formula, space group, method, remark, mixing enthalpy with respect to Pnma ScAlO3 and Pnma ScInO3 [meV per atom]
Sc2AlInO6, P21/c, rev-vdW-DF2, doubtful: it includes the strain energy of another functional's geometry, 19.76